First-principles data

At the GGA-PBEsol level, VTaGe (Pnma) shows an atomic volume of 14.9 Å³/atom.
At the HSE06 hybrid DFT level, a two-dimensional crystal of ZrHfS4 shows an ionization potential of 7.10 eV.
According to HSE06 hybrid DFT, the neutral Pt vacancy (V(Pt)) (site 2 of 4) in Ga2Pt9Y (P4/mmm) (24-atom host supercell, chemical potentials taken from the elemental phases) (remark: doubtful: it includes the strain energy of another functional's geometry) has a formation energy E_f of 1.32 eV.
At the GGA-PBEsol level, a Cr dopant on a Mo site (Cr(Mo)) (next to 4 Mo and 4 Nb) in Mo4WNb2 (R3m) (on 1 of 16 sublattice sites) shows a DOS within ~0.4 eV of E_F of 0.526 states/eV per atom.